| Compound | Space group | System | Theory | Remark | Result |
|---|---|---|---|---|---|
| ordered Cs1.5K1.5H2F | C2, monoclinic | - | HSE12s | doubtful | directionally averaged hole effective mass (harmonic mean) 1.325 m₀ |
| Br5 Rb2 S1 Ta1 | I4mm, tetragonal | - | EV93 | doubtful | directionally averaged hole effective mass (harmonic mean) 1.591 m₀ |
| fergusonite LuNbO4 | C2/c | +2% uniaxial strain along [010] | r2SCAN+SOC | - | directionally averaged hole effective mass (harmonic mean) 1.867 m₀; elastic strain energy 2.984 meV/atom; uniaxial stress σ (positive in tension) 3.960 GPa |
| Be1 Li2 Si1 Te4 | P1, triclinic | biaxially strained by +4.5% in the (001) plane | r2SCAN meta-GGA | doubtful | directionally averaged hole effective mass (harmonic mean) 0.709 m₀ |
| Pb2HgTe2Cl2 | C2/m | - | r2SCAN meta-GGA | doubtful | directionally averaged hole effective mass (harmonic mean) 0.641 m₀ |
| Al3 As7 Ga4 | R3, rhombohedral | at a pressure of 2 GPa | r2SCAN meta-GGA | - | directionally averaged hole effective mass (harmonic mean) 0.199 m₀ |
| C2H9N11O8 | C2/c, monoclinic | at a pressure of 0.5 GPa | r2SCAN+rVV10 | - | directionally averaged hole effective mass (harmonic mean) 5.355 m₀ |
| CsTaBr6 | C2/m | - | DFT (PBEsol) | - | directionally averaged hole effective mass (harmonic mean) 1.153 m₀; Hill-averaged shear modulus G_H 2.80 GPa; polycrystalline Young's modulus (Hill) 7.46 GPa; Hill-averaged Poisson ratio 0.332; speed of sound (longitudinal, polycrystalline) 1.586 km/s |
| Al5 As3 Se3 | Pmm2, orthorhombic | at a pressure of 2 GPa | mBJ | - | directionally averaged hole effective mass (harmonic mean) 1.021 m₀ |
| As1 Mg2 N3 | Cmc21, orthorhombic | - | AM05 | - | directionally averaged hole effective mass (harmonic mean) 1.259 m₀ |
| CsHS | P21/m | on the lattice of CsHSe | PBEsol+D4 | - | directionally averaged hole effective mass (harmonic mean) 1.113 m₀ |
| ordered Cs2AgP0.5As0.5 | Amm2, orthorhombic | biaxially strained by -0.8% in the (100) plane | DFT (PBEsol) | - | directionally averaged hole effective mass (harmonic mean) 0.880 m₀; elastic strain energy 0.564 meV/atom; average in-plane stress (σ_xx + σ_yy)/2 (tensile > 0) -0.301 GPa |
| ordered Ga0.5Al0.375In0.125As0.75Sb0.25 | Cm, monoclinic | +1.2% strain applied along the [100] axis | r2SCAN meta-GGA | - | directionally averaged hole effective mass (harmonic mean) 0.142 m₀; elastic strain energy 1.111 meV/atom; uniaxial stress σ (positive in tension) 1.245 GPa |
| F1 Ge1 Sr1 | R-3m, rhombohedral | - | PBEsol+D3(BJ) | - | directionally averaged hole effective mass (harmonic mean) 0.986 m₀ |
| Al2 Mg1 O6 Si1 | R-3, rhombohedral | - | r2SCAN+rVV10 | - | directionally averaged hole effective mass (harmonic mean) 1.920 m₀ |
| Ba2 Br1 Na1 O6 | Fm-3m, cubic | - | rSCAN | doubtful | directionally averaged hole effective mass (harmonic mean) 1.929 m₀ |